| crystal | symmetry | system | theory | result |
|---|---|---|---|---|
| MgAl2O4 spinel | Fd-3m, no. 227 | W on the Al site | r2SCAN meta-GGA | Bader charge of the W atom in charge state +3 3.20 e; Bader charge of the W atom in charge state +2 2.82 e; Bader charge of the W atom in charge state +1 2.38 e; Bader charge of the W atom in charge state 0 1.88 e; Bader charge of the W atom in charge state -1 1.33 e |
| cubic InAl3As4 | P-43m, no. 215 | W on the Al site, alloy with an ordered atomic arrangement | r2SCAN meta-GGA | Bader charge of the W atom in charge state +2 1.08 e; Bader charge of the W atom in charge state +1 1.02 e; Bader charge of the W atom in charge state 0 0.90 e |